{"formula": "calcium hafnium molybdenum oxide (Ca₂HfMoO₆)", "sg": "Fm3̄m, No. 225", "xc": "SevenNet-0 (machine-learned potential)", "remark": "without LO-TO splitting", "top zone-centre optical mode [cm⁻¹]": 856}
{"formula": "PtPd5Ni6", "sg": "Pmm2", "xc": "DFT-PBEsol", "maximum site-projected spin moment [μB]": 0.799}
{"formula": "potassium zirconium copper sulfide (K₂ZrCu₂S₄)", "sg": "C2/m, No. 12", "xc": "PET-OMat-S (machine-learned potential)", "min. optical phonon freq. at Γ (imag. as negative) [cm⁻¹]": 68.86}
{"formula": "intermetallic AuAg₂Sn₂", "sg": "Pmma, No. 51", "case": "using the AuCo₂Sn₂ cell parameters", "xc": "SCAN", "average DOS within approximately ±0.2 eV of the Fermi level [states/eV per atom]": 0.308}
{"formula": "TaW₃S₅Te₃", "sg": "P3m1, No. 156", "case": "-2.25% isotropic strain within the (0001) plane", "xc": "rev-vdW-DF2", "average DOS within approximately ±0.4 eV of the Fermi level [states/eV per atom]": 0.269, "E_strain [meV/atom]": 15.70, "mean in-plane normal stress in the tension-positive convention [GPa]": -5.523}
{"formula": "plutonium fluoride (PuF₃)", "sg": "P6₃/mmc, No. 194", "case": "+2.4% axial strain in the [112̄0] direction", "xc": "DFT-HSE06", "magnetic moment per atom [μB per atom]": 1.25}
{"formula": "barium lanthanum niobium oxide (BaLa₂Nb₂O₉)", "sg": "I4/mmm, No. 139", "case": "-1% axial strain in the [100] direction", "xc": "DFT-PBEsol", "calculated E_gap [eV]": 1.50}
{"formula": "Mg3SnPb2As3Sb3", "sg": "Cm", "case": "on the lattice of Cd3SnPb2As3Sb3", "xc": "DFT-r2SCAN", "bulk modulus [GPa]": 35}
{"formula": "hafnium nickel germanide (HfNi₆Ge₆)", "sg": "P6/mmm, No. 191", "case": "-0.75% isotropic strain within the (0001) plane", "xc": "GAM", "average DOS within approximately ±0.4 eV of the Fermi level [states/eV per atom]": 0.592, "E_strain [meV/atom]": 1.918, "mean in-plane normal stress in the tension-positive convention [GPa]": -2.784}
{"formula": "Fe₂S₃N", "sg": "Cc, No. 9", "xc": "BEEF-vdW", "average DOS within approximately ±0.4 eV of the Fermi level [states/eV per atom]": 0.322, "spin polarisation near the Fermi level [%]": -26.15, "maximum site-projected spin moment [μB]": 0.408}
{"formula": "lithium magnesium bromide (Li₂MgBr₄)", "sg": "Cmmm, No. 65", "case": "under uniaxial strain of +1.6% in the [010] direction, other dimensions fixed", "xc": "DFT-PBEsol", "E_strain [meV/atom]": 0.595, "uniaxial stress (tension positive) [GPa]": 0.569}
{"formula": "zinc telluride (ZnTe)", "sg": "P4₂/mnm, No. 136", "xc": "DFT-r2SCAN", "threshold energy for strong absorption (10 per micrometer) [eV]": 2.928, "R(589 nm) [%]": 27.61, "real part of the complex refractive index at 589 nm": 3.210, "Im(ñ) at 589 nm": 0.108, "real part of the complex refractive index at 193 nm": 1.615, "Im(ñ) at 193 nm": 2.449, "measured": "ZnTe (zincblende, F-43m): refractive index = 3.06 (single crystal, at 589 nm, 298 K)"}
{"formula": "InB₄P₄Sb", "sg": "R3m, No. 160", "xc": "PET-OMAD-S (machine-learned potential)", "average volume per atom [Å^3/atom]": 15.2}
{"formula": "silver cadmium tin selenide (Ag₂CdSnSe₄)", "sg": "Aem2, No. 39", "xc": "DFT-HSE06", "remark": "doubtful: it includes the strain energy of another functional's geometry", "E_form [eV per atom]": -0.36, "measured": "Ag2CdSnSe4 (orthorhombic, Cmc21): formation enthalpy = -300.8 kJ/mol (298 K, EMF)"}
{"formula": "Ag₂HgSiSe₄", "sg": "Pmn2₁, No. 31", "xc": "SevenNet-0 (machine-learned potential)", "E_form [eV per atom]": -0.28}
{"formula": "NbNiSi3", "sg": "Cmmm", "xc": "DFT-PBEsol", "average volume per atom [Å^3/atom]": 14.1}
{"formula": "C7H6ClN3O4S2", "sg": "P1", "xc": "r2SCAN+D3(BJ)", "remark": "doubtful: the cell isn't fully relaxed", "calculated smallest direct gap [eV]": 3.731}
{"formula": "intermetallic Al₂Pt₃Cu₂", "sg": "R3m, No. 160", "xc": "EAM (force field)", "remark": "doubtful: it relaxed to a cell whose proportions differ from the given one's by over 8%", "Voigt–Reuss–Hill shear modulus [GPa]": 44.96, "Hill Young's modulus E_H [GPa]": 122.9, "stiffness matrix element C11 [GPa]": 252.0, "stiffness matrix element C12 [GPa]": 140.4, "stiffness matrix element C13 [GPa]": 112.3, "stiffness matrix element C33 [GPa]": 184.0}
{"formula": "RbMg4Sb3", "sg": "P4/mmm", "xc": "r2SCAN+D4", "remark": "without LO-TO splitting", "top zone-centre optical mode [cm⁻¹]": 281}
{"formula": "intermetallic FePd₂PtNi₄", "sg": "Pmmm, No. 47", "xc": "EAM (force field)", "average volume per atom [Å^3/atom]": 12.4}
{"formula": "Pt7Al", "sg": "Fm-3m", "case": "at 2 GPa", "xc": "DFT (LDA)", "remark": "doubtful", "average DOS within approximately ±0.2 eV of the Fermi level [states/eV per atom]": 1.034}
{"formula": "iron rhodium silicide (Fe₃Rh₄Si)", "sg": "I4/mmm, No. 139", "xc": "DFT-r2SCAN", "density [g/cc]": 9.649, "average nearest-neighbor distance ⟨d_NN⟩ [Å]": 2.547, "a [Å]": 4.082, "lattice constant c [Å]": 12.54, "⟨d⟩ from the Rh site to its 12 NNs [Å]": 2.679}
{"formula": "intermetallic Ti₄Mn₃Fe", "sg": "P4/mmm, No. 123", "case": "+1% isotropic strain within the (100) plane", "xc": "DFT-r2SCAN", "average volume per atom [Å^3/atom]": 13.1}
{"formula": "intermetallic Pd₄Ag₂ZnGa", "sg": "P4/mmm, No. 123", "xc": "PET-MAD-S 1.6 (machine-learned potential)", "bulk modulus [GPa]": 122}
{"formula": "Ir₂GeB₂", "sg": "I4/mmm, No. 139", "xc": "DFT (LDA)", "average volume per atom [Å^3/atom]": 11.5}
{"formula": "AgIn₃As₂Te₂", "sg": "P4̄m2, No. 115", "case": "applied [001]–[100] shear of +0.75%", "xc": "PET-OMat-S (machine-learned potential)", "E_strain [meV/atom]": 0.136, "shear stress [GPa]": 0.181}
{"formula": "calcium lead tin telluride (CaPbSn₂Te₄)", "sg": "Imma, No. 74", "case": "ordered, space group Imma, 62% unlike pairs", "xc": "DFT-r2SCAN", "E_form [eV per atom]": -0.71}
{"formula": "In₂B₂N₃As", "sg": "Imm2, No. 44", "xc": "DFT-r2SCAN", "remark": "doubtful: it includes the strain energy of another functional's geometry", "E_form [eV per atom]": 0.05}
{"formula": "antiperovskite Sc₃InN", "case": "+1.2% isotropic strain within the (111) plane", "xc": "PET-OMAD-S (machine-learned potential)", "E_strain [meV/atom]": 3.667, "mean in-plane normal stress in the tension-positive convention [GPa]": 2.800}
{"formula": "intermetallic Sc₅In₄Sn", "sg": "P4/mmm, No. 123", "case": "using the Sc₅In₄Ga cell parameters", "xc": "OFR2", "average DOS within approximately ±0.2 eV of the Fermi level [states/eV per atom]": 1.009}
{"formula": "B20 CrGe", "xc": "SevenNet-l3i5 (machine-learned potential)", "average volume per atom [Å^3/atom]": 13.6}
{"formula": "intermetallic CoZn", "sg": "Pmmn, No. 59", "case": "using the PdZn cell parameters", "xc": "DFT-HSE06", "magnetic moment per atom [μB per atom]": 0.88}